Crystal & Case & Method & Remark & Log10 of the forward rate constant in s⁻¹ (200 °C) & Log10 of the forward rate constant in s⁻¹ (300 °C) & Log10 of the forward rate constant in s⁻¹ (400 °C) \\
\hline
reaction Ru(cymene)(chd)* → Ru(cyclo[C(C(CH3)2)CHCHC(CH3)CHCH])(chd)* + H* on Ru(0001) precovered with 10.1 H per nm² & 1.59 nm² cell, chd: 1,3-cyclohexadiene, cymene: p-cymene & harmonic transition-state theory on optB88-vdW//rev-vdW-DF2 & the same calculation in rev-vdW-DF2 missed its lab check on clean surfaces' barriers; the search may have missed a lower arrangement of the layer; may be too fast, as any rise to the separated fragments isn't counted & 9.5 & 10.1 & 10.5 \\